Computed values

Formula & Symmetry & Case & Functional & Remark & Result \\
\hline
SrCd$_{2}$Ga$_{2}$ & #139 & r2SCAN structure & PBEsol + Boltzmann transport with a constant mean free path & the same calculation in r2SCAN missed its lab check & ordinary weak-field Hall coefficient at 295 K (negative if electron-like) (field along a) 2.17 ×10⁻¹⁰ m³/C; ordinary weak-field Hall coefficient at 295 K (negative if electron-like) (field along c) 0.875 ×10⁻¹⁰ m³/C; ordinary weak-field Hall coefficient at 295 K (negative if electron-like) (averaged over directions) 1.74 ×10⁻¹⁰ m³/C \\
TaZn$_{2}$ & #194 & r2SCAN structure & PBEsol + Boltzmann transport with a constant mean free path & the same calculation in r2SCAN missed its lab check; the mean Hall coefficient's sign depends on the scattering that is assumed & ordinary weak-field Hall coefficient at 295 K (negative if electron-like) (field along a) 8.64 ×10⁻¹⁰ m³/C; ordinary weak-field Hall coefficient at 295 K (negative if electron-like) (field along c) -2.96 ×10⁻¹⁰ m³/C; ordinary weak-field Hall coefficient at 295 K (negative if electron-like) (averaged over directions) 4.77 ×10⁻¹⁰ m³/C \\
Hf$_{2}$Al & #140 & - & r2SCAN + Boltzmann transport with electron-phonon scattering & this method missed its lab check on Hall coefficients for a constant mean free path; so anisotropic that a polycrystal's value can lie far from the mean & ordinary weak-field Hall coefficient at 295 K (negative if electron-like) (field along a) 2.08 ×10⁻¹⁰ m³/C; ordinary weak-field Hall coefficient at 295 K (negative if electron-like) (field along c) 6.11 ×10⁻¹⁰ m³/C; ordinary weak-field Hall coefficient at 295 K (negative if electron-like) (averaged over directions) 3.42 ×10⁻¹⁰ m³/C; phonon-limited Hall mobility at 295 K (from the means over directions) 7.4 cm²/(V s) \\
NiRhP & #129 & r2SCAN structure & LAK + Boltzmann transport with a constant relaxation time & the same calculation in r2SCAN missed its lab check on Hall coefficients for a constant mean free path; a component's sign depends on the scattering that is assumed & ordinary weak-field Hall coefficient at 295 K (negative if electron-like) (field along a) -1.99 ×10⁻¹⁰ m³/C; ordinary weak-field Hall coefficient at 295 K (negative if electron-like) (field along c) 5.01 ×10⁻¹⁰ m³/C; ordinary weak-field Hall coefficient at 295 K (negative if electron-like) (averaged over directions) 0.344 ×10⁻¹⁰ m³/C \\
LuPtSn & #189 & r2SCAN structure & PBEsol + Boltzmann transport with a constant relaxation time & the same calculation in r2SCAN missed its lab check on Hall coefficients for a constant mean free path; so anisotropic that a polycrystal's value can lie far from the mean & ordinary weak-field Hall coefficient at 295 K (negative if electron-like) (field along a) 3.94 ×10⁻¹⁰ m³/C; ordinary weak-field Hall coefficient at 295 K (negative if electron-like) (field along c) 33.0 ×10⁻¹⁰ m³/C; ordinary weak-field Hall coefficient at 295 K (negative if electron-like) (averaged over directions) 13.6 ×10⁻¹⁰ m³/C \\
LiIrIn2 & Fm-3m & r2SCAN structure & HSE06 + Boltzmann transport with a constant relaxation time & the same calculation in r2SCAN missed its lab check on Hall coefficients for a constant mean free path & ordinary weak-field Hall coefficient at 295 K (negative if electron-like) 1.29 ×10⁻¹⁰ m³/C \\
L21 Ni$_{2}$HfAl & - & r2SCAN structure & PBEsol + Boltzmann transport with a constant mean free path & the same calculation in r2SCAN missed its lab check; the mean Hall coefficient's sign depends on the scattering that is assumed & ordinary weak-field Hall coefficient at 295 K (negative if electron-like) 0.118 ×10⁻¹⁰ m³/C \\
YCd3 & Cmcm & r2SCAN structure, axes c < a < b & r2SCAN + spin-orbit coupling + Boltzmann transport with a constant mean free path & the same calculation in r2SCAN missed its lab check; the mean Hall coefficient's sign depends on the scattering that is assumed & ordinary weak-field Hall coefficient at 295 K (negative if electron-like) (field along a) -0.999 ×10⁻¹⁰ m³/C; ordinary weak-field Hall coefficient at 295 K (negative if electron-like) (field along b) -0.211 ×10⁻¹⁰ m³/C; ordinary weak-field Hall coefficient at 295 K (negative if electron-like) (field along c) 3.98 ×10⁻¹⁰ m³/C; ordinary weak-field Hall coefficient at 295 K (negative if electron-like) (averaged over directions) 0.923 ×10⁻¹⁰ m³/C \\
BaCuP & #194 & r2SCAN structure & r2SCAN + spin-orbit coupling + Boltzmann transport with a constant relaxation time & the same calculation in r2SCAN missed its lab check on Hall coefficients for a constant mean free path; the mean Hall coefficient's sign depends on the scattering that is assumed; so anisotropic that a polycrystal's value can lie far from the mean & ordinary weak-field Hall coefficient at 295 K (negative if electron-like) (field along a) -39.2 ×10⁻¹⁰ m³/C; ordinary weak-field Hall coefficient at 295 K (negative if electron-like) (field along c) 75.9 ×10⁻¹⁰ m³/C; ordinary weak-field Hall coefficient at 295 K (negative if electron-like) (averaged over directions) -0.839 ×10⁻¹⁰ m³/C \\
ScAg$_{2}$ & #139 & r2SCAN structure & HSE06 + Boltzmann transport with a constant mean free path & the same calculation in r2SCAN missed its lab check; the mean Hall coefficient's sign depends on the scattering that is assumed & ordinary weak-field Hall coefficient at 295 K (negative if electron-like) (field along a) -1.72 ×10⁻¹⁰ m³/C; ordinary weak-field Hall coefficient at 295 K (negative if electron-like) (field along c) 3.33 ×10⁻¹⁰ m³/C; ordinary weak-field Hall coefficient at 295 K (negative if electron-like) (averaged over directions) -0.038 ×10⁻¹⁰ m³/C \\
LaB$_{6}$ & #221 & r2SCAN structure & PBEsol + Boltzmann transport with a constant relaxation time & the same calculation in r2SCAN missed its lab check on Hall coefficients for a constant mean free path & ordinary weak-field Hall coefficient at 295 K (negative if electron-like) -3.74 ×10⁻¹⁰ m³/C \\
Ba3Ga2Al3 & P63/mmc & r2SCAN structure & r2SCAN + Boltzmann transport with a constant relaxation time & this method missed its lab check on Hall coefficients for a constant mean free path; a component's sign depends on the scattering that is assumed & ordinary weak-field Hall coefficient at 295 K (negative if electron-like) (field along a) 5.87 ×10⁻¹⁰ m³/C; ordinary weak-field Hall coefficient at 295 K (negative if electron-like) (field along c) -6.69 ×10⁻¹⁰ m³/C; ordinary weak-field Hall coefficient at 295 K (negative if electron-like) (averaged over directions) 1.69 ×10⁻¹⁰ m³/C \\
CaZnSn & #186 & r2SCAN structure & r2SCAN + spin-orbit coupling + Boltzmann transport with a constant mean free path & the same calculation in r2SCAN missed its lab check; the mean Hall coefficient's sign depends on the scattering that is assumed & ordinary weak-field Hall coefficient at 295 K (negative if electron-like) (field along a) -6.39 ×10⁻¹⁰ m³/C; ordinary weak-field Hall coefficient at 295 K (negative if electron-like) (field along c) -24.4 ×10⁻¹⁰ m³/C; ordinary weak-field Hall coefficient at 295 K (negative if electron-like) (averaged over directions) -12.4 ×10⁻¹⁰ m³/C \\
Hf$_{5}$NiSb$_{3}$ & #193 & r2SCAN structure & r2SCAN + spin-orbit coupling + Boltzmann transport with a constant relaxation time & the same calculation in r2SCAN missed its lab check on Hall coefficients for a constant mean free path; the mean Hall coefficient's sign depends on the scattering that is assumed; so anisotropic that a polycrystal's value can lie far from the mean & ordinary weak-field Hall coefficient at 295 K (negative if electron-like) (field along a) 1.02 ×10⁻¹⁰ m³/C; ordinary weak-field Hall coefficient at 295 K (negative if electron-like) (field along c) -7.36 ×10⁻¹⁰ m³/C; ordinary weak-field Hall coefficient at 295 K (negative if electron-like) (averaged over directions) -1.77 ×10⁻¹⁰ m³/C \\
Ca$_{4}$Ni$_{4}$Ge$_{3}$ & #63 & r2SCAN structure, axes a < b < c & LAK + Boltzmann transport with a constant relaxation time & the same calculation in r2SCAN missed its lab check on Hall coefficients for a constant mean free path; so anisotropic that a polycrystal's value can lie far from the mean & ordinary weak-field Hall coefficient at 295 K (negative if electron-like) (field along a) -15.2 ×10⁻¹⁰ m³/C; ordinary weak-field Hall coefficient at 295 K (negative if electron-like) (field along b) 1.61 ×10⁻¹⁰ m³/C; ordinary weak-field Hall coefficient at 295 K (negative if electron-like) (field along c) 0.964 ×10⁻¹⁰ m³/C; ordinary weak-field Hall coefficient at 295 K (negative if electron-like) (averaged over directions) -4.19 ×10⁻¹⁰ m³/C \\
ZrBr & #166 & r2SCAN structure & HSE06 + Boltzmann transport with a constant mean free path & the same calculation in r2SCAN missed its lab check; without dispersion, so weakly bound layers or chains may lie too far apart; its Fermi surface is small, so slight doping could change this greatly; it has a gap, or nearly one, in some functional, so may be no metal; the mean Hall coefficient's sign depends on the scattering that is assumed; so anisotropic that a polycrystal's value can lie far from the mean; numerically unsure, as it hardly conducts in one direction & ordinary weak-field Hall coefficient at 295 K (negative if electron-like) (field along a) -329 ×10⁻¹⁰ m³/C; ordinary weak-field Hall coefficient at 295 K (negative if electron-like) (field along c) 337 ×10⁻¹⁰ m³/C; ordinary weak-field Hall coefficient at 295 K (negative if electron-like) (averaged over directions) -107 ×10⁻¹⁰ m³/C \\
RhBi$_{3}$ & #62 & r2SCAN structure, axes b < a < c & HSE06 + Boltzmann transport with a constant relaxation time & the same calculation in r2SCAN missed its lab check on Hall coefficients for a constant mean free path; without dispersion, so weakly bound layers or chains may lie too far apart; the mean Hall coefficient's sign depends on the scattering that is assumed; so anisotropic that a polycrystal's value can lie far from the mean & ordinary weak-field Hall coefficient at 295 K (negative if electron-like) (field along a) -2.63 ×10⁻¹⁰ m³/C; ordinary weak-field Hall coefficient at 295 K (negative if electron-like) (field along b) -0.898 ×10⁻¹⁰ m³/C; ordinary weak-field Hall coefficient at 295 K (negative if electron-like) (field along c) 2.07 ×10⁻¹⁰ m³/C; ordinary weak-field Hall coefficient at 295 K (negative if electron-like) (averaged over directions) -0.483 ×10⁻¹⁰ m³/C \\
Lu$_{3}$Ir$_{3}$Ga$_{8}$ & #71 & r2SCAN structure, axes a < b < c & r2SCAN + spin-orbit coupling + Boltzmann transport with a constant relaxation time & the same calculation in r2SCAN missed its lab check on Hall coefficients for a constant mean free path; the mean Hall coefficient's sign depends on the scattering that is assumed; so anisotropic that a polycrystal's value can lie far from the mean & ordinary weak-field Hall coefficient at 295 K (negative if electron-like) (field along a) -10.4 ×10⁻¹⁰ m³/C; ordinary weak-field Hall coefficient at 295 K (negative if electron-like) (field along b) -1.76 ×10⁻¹⁰ m³/C; ordinary weak-field Hall coefficient at 295 K (negative if electron-like) (field along c) -0.495 ×10⁻¹⁰ m³/C; ordinary weak-field Hall coefficient at 295 K (negative if electron-like) (averaged over directions) -4.22 ×10⁻¹⁰ m³/C \\
Chevrel-phase YMo6S8 & R-3 & r2SCAN structure & r2SCAN + Boltzmann transport with a constant relaxation time & this method missed its lab check on Hall coefficients for a constant mean free path; so anisotropic that a polycrystal's value can lie far from the mean & ordinary weak-field Hall coefficient at 295 K (negative if electron-like) (field along a) 13.6 ×10⁻¹⁰ m³/C; ordinary weak-field Hall coefficient at 295 K (negative if electron-like) (field along c) 55.2 ×10⁻¹⁰ m³/C; ordinary weak-field Hall coefficient at 295 K (negative if electron-like) (averaged over directions) 27.5 ×10⁻¹⁰ m³/C \\
TiCu4 & Pnma & r2SCAN structure, axes b < a < c & PBEsol + Boltzmann transport with a constant relaxation time & the same calculation in r2SCAN missed its lab check on Hall coefficients for a constant mean free path; a component's sign depends on the scattering that is assumed & ordinary weak-field Hall coefficient at 295 K (negative if electron-like) (field along a) -5.12 ×10⁻¹⁰ m³/C; ordinary weak-field Hall coefficient at 295 K (negative if electron-like) (field along b) -1.30 ×10⁻¹⁰ m³/C; ordinary weak-field Hall coefficient at 295 K (negative if electron-like) (field along c) -2.15 ×10⁻¹⁰ m³/C; ordinary weak-field Hall coefficient at 295 K (negative if electron-like) (averaged over directions) -2.86 ×10⁻¹⁰ m³/C \\
LaPdHg & #189 & r2SCAN structure & r2SCAN + spin-orbit coupling + Boltzmann transport with a constant relaxation time & the same calculation in r2SCAN missed its lab check on Hall coefficients for a constant mean free path & ordinary weak-field Hall coefficient at 295 K (negative if electron-like) (field along a) -2.64 ×10⁻¹⁰ m³/C; ordinary weak-field Hall coefficient at 295 K (negative if electron-like) (field along c) 3.87 ×10⁻¹⁰ m³/C; ordinary weak-field Hall coefficient at 295 K (negative if electron-like) (averaged over directions) -0.469 ×10⁻¹⁰ m³/C \\
Lu5Au2Te2 & Cmce & r2SCAN structure, axes b < c < a & LAK + Boltzmann transport with a constant mean free path & the same calculation in r2SCAN missed its lab check; without dispersion, so weakly bound layers or chains may lie too far apart; so anisotropic that a polycrystal's value can lie far from the mean & ordinary weak-field Hall coefficient at 295 K (negative if electron-like) (field along a) 4.61 ×10⁻¹⁰ m³/C; ordinary weak-field Hall coefficient at 295 K (negative if electron-like) (field along b) -4.73 ×10⁻¹⁰ m³/C; ordinary weak-field Hall coefficient at 295 K (negative if electron-like) (field along c) 18.1 ×10⁻¹⁰ m³/C; ordinary weak-field Hall coefficient at 295 K (negative if electron-like) (averaged over directions) 5.98 ×10⁻¹⁰ m³/C \\
Heusler YPd2Pb & Fm-3m & r2SCAN structure & r2SCAN + spin-orbit coupling + Boltzmann transport with a constant relaxation time & the same calculation in r2SCAN missed its lab check on Hall coefficients for a constant mean free path; the lattice has imaginary phonons at 295 K in one or more functionals & ordinary weak-field Hall coefficient at 295 K (negative if electron-like) 3.21 ×10⁻¹⁰ m³/C \\
NaAlGe & #129 & r2SCAN structure & r2SCAN + Boltzmann transport with a constant mean free path & this method missed its lab check; so anisotropic that a polycrystal's value can lie far from the mean & ordinary weak-field Hall coefficient at 295 K (negative if electron-like) (field along a) 297 ×10⁻¹⁰ m³/C; ordinary weak-field Hall coefficient at 295 K (negative if electron-like) (field along c) -7.92 ×10⁻¹⁰ m³/C; ordinary weak-field Hall coefficient at 295 K (negative if electron-like) (averaged over directions) 195 ×10⁻¹⁰ m³/C \\
YPtAs & #194 & r2SCAN structure & HSE06 + Boltzmann transport with a constant relaxation time & the same calculation in r2SCAN missed its lab check on Hall coefficients for a constant mean free path; so anisotropic that a polycrystal's value can lie far from the mean & ordinary weak-field Hall coefficient at 295 K (negative if electron-like) (field along a) -3.14 ×10⁻¹⁰ m³/C; ordinary weak-field Hall coefficient at 295 K (negative if electron-like) (field along c) 33.5 ×10⁻¹⁰ m³/C; ordinary weak-field Hall coefficient at 295 K (negative if electron-like) (averaged over directions) 9.08 ×10⁻¹⁰ m³/C \\
rock salt AgF & - & r2SCAN structure & r2SCAN + spin-orbit coupling + Boltzmann transport with a constant relaxation time & the same calculation in r2SCAN missed its lab check on Hall coefficients for a constant mean free path; its Fermi surface is small, so slight doping could change this greatly; it has a gap, or nearly one, in some functional, so may be no metal; the lattice has imaginary phonons at 295 K in one or more functionals & ordinary weak-field Hall coefficient at 295 K (negative if electron-like) -531 ×10⁻¹⁰ m³/C \\
Lu$_{5}$Pt$_{3}$ & #193 & r2SCAN structure & HSE06 + Boltzmann transport with a constant relaxation time & the same calculation in r2SCAN missed its lab check on Hall coefficients for a constant mean free path; a component's sign depends on the scattering that is assumed & ordinary weak-field Hall coefficient at 295 K (negative if electron-like) (field along a) 2.42 ×10⁻¹⁰ m³/C; ordinary weak-field Hall coefficient at 295 K (negative if electron-like) (field along c) 0.314 ×10⁻¹⁰ m³/C; ordinary weak-field Hall coefficient at 295 K (negative if electron-like) (averaged over directions) 1.72 ×10⁻¹⁰ m³/C \\
SrIn & #43 & r2SCAN structure, axes c < a < b & LAK + Boltzmann transport with a constant relaxation time & the same calculation in r2SCAN missed its lab check on Hall coefficients for a constant mean free path; its Fermi surface is small, so slight doping could change this greatly; so anisotropic that a polycrystal's value can lie far from the mean & ordinary weak-field Hall coefficient at 295 K (negative if electron-like) (field along a) -7.16 ×10⁻¹⁰ m³/C; ordinary weak-field Hall coefficient at 295 K (negative if electron-like) (field along b) 53.4 ×10⁻¹⁰ m³/C; ordinary weak-field Hall coefficient at 295 K (negative if electron-like) (field along c) -51.9 ×10⁻¹⁰ m³/C; ordinary weak-field Hall coefficient at 295 K (negative if electron-like) (averaged over directions) -1.89 ×10⁻¹⁰ m³/C \\
CaIr2Ge2 & I4/mmm & r2SCAN structure & HSE06 + Boltzmann transport with a constant relaxation time & the same calculation in r2SCAN missed its lab check on Hall coefficients for a constant mean free path & ordinary weak-field Hall coefficient at 295 K (negative if electron-like) (field along a) 3.59 ×10⁻¹⁰ m³/C; ordinary weak-field Hall coefficient at 295 K (negative if electron-like) (field along c) -1.15 ×10⁻¹⁰ m³/C; ordinary weak-field Hall coefficient at 295 K (negative if electron-like) (averaged over directions) 2.01 ×10⁻¹⁰ m³/C \\
YCI & #12 & r2SCAN structure, axes b < a < c & r2SCAN + Boltzmann transport with a constant relaxation time & this method missed its lab check on Hall coefficients for a constant mean free path; without dispersion, so weakly bound layers or chains may lie too far apart; so anisotropic that a polycrystal's value can lie far from the mean; numerically unsure, as it hardly conducts in one direction & ordinary weak-field Hall coefficient at 295 K (negative if electron-like) (averaged over directions) 13.3 ×10⁻¹⁰ m³/C \\
HfSn & #198 & r2SCAN structure & r2SCAN + Boltzmann transport with a constant relaxation time & this method missed its lab check on Hall coefficients for a constant mean free path; the lattice has imaginary phonons at 295 K in one or more functionals & ordinary weak-field Hall coefficient at 295 K (negative if electron-like) 1.26 ×10⁻¹⁰ m³/C \\
A15 Nb$_{3}$Pt & #223 & r2SCAN structure & PBEsol + Boltzmann transport with a constant relaxation time & the same calculation in r2SCAN missed its lab check on Hall coefficients for a constant mean free path; the lattice has imaginary phonons at 295 K in one or more functionals; the mean Hall coefficient's sign depends on the scattering that is assumed & ordinary weak-field Hall coefficient at 295 K (negative if electron-like) 2.71 ×10⁻¹⁰ m³/C \\